Within constrained RPA (on r²SCAN's bands without spin), 3R-niobium diselenide is found to have a Hund's coupling J in the frontier d bands by constrained RPA of 0.19 eV, a ratio of the cost of moving an electron between two ions to its orbitals' spread by hopping of 0.29, a ratio U/W of the frontier d bands by constrained RPA of 0.29 and a repulsion U in the frontier d bands by constrained RPA of 1.5 eV.